Simulation summary

pseudomorphic W on Ag(110) by r2SCAN+rVV10 => coherency strain relative to fcc (110) with the same volume per atom (tensile positive) 2.4 %
α-cristobalite SiO2(101) with 4.9 single silanols per nm², reaction O-H* + SiMe3(OMe) + MeNH2 → O-SiMe3* + MeOH + MeNH2 (first ligand exchange), 1.63 nm² cell by ωB97M-V//r2SCAN+rVV10 (remark: r2SCAN+rVV10 missed its lab check on barriers; the saddle may be that of another motion) => surface reaction barrier from the adsorbed reactant, E_act 1.18 eV, ΔE_TS with reactants at infinite separation as reference -0.42 eV, backward barrier from the adsorbed products 1.09 eV, energetic span of the reaction path, desorption included (largest rise from any state to a later one) 1.34 eV
aqueous [B(C2H4NO2)(OH)2], tetrahedral, singlet, ligand bound by 1 amine N and 1 carboxyl O; ligand, in any protonation state: glycinate by B3LYP-D4/C-PCM with no outer waters => harmonic frequency of the highest-energy normal mode 3826 cm-1
W native oxide, modeled as a-WO₃ with 4.1 OH/nm², reaction O-[C3H9Si]* + Hf(NMe2)4 → O-Hf(NMe2)3* + [C3H9Si]NMe2 (Hf(NMe2)4 = tetrakis(dimethylamido)hafnium) at a full inhibitor layer of (dimethylamino)trimethylsilane (bound by SiMe3(NMe2) + H* → SiC3H9* + C2H7N; 2.7 per nm²), 1.46 nm² supercell by r2SCAN+rVV10 (remark: not checked against measurements; a surface atom is drawn up, over an unknown barrier; one patch of a glass that a learned potential made) => E(adsorbed products) − E(separated reactants) 0.53 eV, ΔE_r for non-interacting reactants going to non-interacting products 0.56 eV